DFT results

Crystal & Symmetry & Functional & Result \\
\hline
yttrium nickel germanide (Y$_2$Ni$_6$Ge$_3$) & P$\bar{6}$2m & r2SCAN & worst-axis ρ$_{0λ}$ 19.6 ×10⁻¹⁶ Ω m² \\
yttrium palladium gold silicide (Y$_2$Pd$_3$AuSi$_4$) & P$\bar{4}$m2 & r2SCAN & nearest-neighbour Si–Si distance 2.31 Å; nearest-neighbour Pd–Si distance 2.45 Å; nearest-neighbour Au–Si distance 2.50 Å; nearest-neighbour Y–Si distance 3.15 Å \\